Zn$_3$GaO$_4$ in No. 121 by HSE06 → DOS within ~0.4 eV of E$_F$ 0.088 states/eV per atom
Ti$_2$Co$_3$Ni$_4$Al$_5$ in No. 99, Ir substituting for Co (site 2 of 3), dopant: Ir, 16.7% by vdW-DF-cx → DOS within ~0.4 eV of E$_F$ 0.696 states/eV per atom
MnFeBr$_4$ in No. 166 by rVV10 → DOS within ~0.4 eV of E$_F$ 0.451 states/eV per atom, spin polarization near the Fermi level -90.16 %, largest on-site spin moment 4.512 Bohr magnetons
TiPd2 in I4/mmm, Fe substituting for Pd, 1 in 18 by HSE06 → DOS within ~0.4 eV of E$_F$ 0.445 states/eV per atom, spin polarization near the Fermi level -1.61 %, total magnetization of the cell 2.603 Bohr magnetons, largest on-site spin moment 3.207 Bohr magnetons
LaIrO$_4$ in No. 14, Co substituting for Ir, on 1 of 4 sublattice sites by PBEsol (remark: doubtful: the cell isn't fully relaxed) → DOS within ~0.4 eV of E$_F$ 0.645 states/eV per atom, spin polarization near the Fermi level -5.84 %, total magnetization of the cell 0.646 Bohr magnetons, largest on-site spin moment 0.741 Bohr magnetons
Ti3Ga in Pm-3n, neutral Ti-on-Ga antisite, 32-atom cell by r²SCAN+D3(BJ) → DOS within ~0.4 eV of E$_F$ 1.183 states/eV per atom
Y$_2$Cu$_3$Zn$_4$Al in No. 115, neutral Al-on-Y antisite defect, simulation box of 40 atoms by SOGGA → DOS within ~0.4 eV of E$_F$ 0.503 states/eV per atom
BaIr$_8$P$_4$ in No. 87 by r2SCAN → DOS within ~0.4 eV of E$_F$ 0.387 states/eV per atom
Nb$_6$IrNi in No. 200 by PBEsol → DOS within ~0.4 eV of E$_F$ 0.878 states/eV per atom
MgIrPtZn in No. 216 by BLYP → DOS within ~0.4 eV of E$_F$ 0.292 states/eV per atom
SrRhZn in No. 62 by HSE06 → DOS within ~0.4 eV of E$_F$ 0.358 states/eV per atom
Mn$_2$Fe$_2$Ni$_3$ in No. 107 by TASK → DOS within ~0.4 eV of E$_F$ 0.772 states/eV per atom, spin polarization near the Fermi level -48.05 %, largest on-site spin moment 3.363 Bohr magnetons
Cu$_3$BiSe$_4$ in No. 121 by r2SCAN → DOS within ~0.4 eV of E$_F$ 0.566 states/eV per atom
CrPd$_2$Ag in No. 123 by HISS (remark: doubtful: the run may have ended in a false, metastable or unconverged electronic or spin state) → DOS within ~0.4 eV of E$_F$ 0.407 states/eV per atom, spin polarization near the Fermi level 47.89 %, largest on-site spin moment 4.109 Bohr magnetons
γ-TiAl in No. 123, Rh substituting for Ti, on 1 of 16 sublattice sites by SG4 → DOS within ~0.4 eV of E$_F$ 0.897 states/eV per atom
Fe$_2$CoNi$_4$ in No. 160, Al substituting for Ni (site 3 of 4), dopant: Al, 25% by AM05 → DOS within ~0.4 eV of E$_F$ 1.079 states/eV per atom, spin polarization near the Fermi level -46.06 %, total magnetization of the cell 7.921 Bohr magnetons, largest on-site spin moment 2.510 Bohr magnetons